We ran DFT-PBE on C5 Nb1 Ta2 Ti2 in R3m (-1% biaxial strain in the (0001) plane) and found that its lattice constant a is 3.102 Å, its length of lattice vector c is 38.51 Å, its ρ_calc is 9.476 g cm⁻³, its nearest-neighbor distance averaged over all atoms is 2.197 Å, its d_min(C–first shell) is 2.172 Å and its longest C bond length in the first coordination shell is 2.228 Å.

When Al2 As1 Ga2 P3 in Cm is calculated with DFT-r2SCAN, the theoretical energy gap is 1.66 eV.

We ran WC on Co2 Pd1 Pt1 Si2 in P-4m2 (+1.5% uniaxial strain along [001]) and found that its density of states within about 0.2 eV of the Fermi energy is 0.529 states/eV per atom.

When H4 V2 Zr1 in I4_1/a (+3.6% biaxial strain in the (110) plane) is calculated with MACE-MPA-0 (machine-learned potential), the volume is 8.8 Å³ per atom.

When Zr2WSiO8 in R3m (+0.75% uniaxial strain along [0001]) is calculated with WC, the theoretical energy gap is 0.00 eV.

We ran DFT-PBE on Fe1 Mn1 Ni1 in Cm (-0.75% uniaxial strain along [010]) and found that its lattice constant a is 4.338 Å, its unit cell dimension b is 2.482 Å, its length of lattice vector c is 6.103 Å, its ρ_calc is 8.565 g cm⁻³, its nearest-neighbor distance averaged over all atoms is 2.446 Å and its d_min(Fe–first shell) is 2.427 Å.

When cubic GeTiO3 is calculated with DFT-PBEsol, the shear modulus (VRH average) is 88.93 GPa, the aggregate Young's modulus Y (VRH) is 232.0 GPa, the second-order elastic constant C11 is 344.7 GPa, the second-order elastic constant C12 is 124.4 GPa and the second-order elastic constant C44 is 77.05 GPa.

When Co2 Nb1 Sc1 Sn2 in R3m is calculated with rSCAN, the theoretical energy gap is 0.00 eV.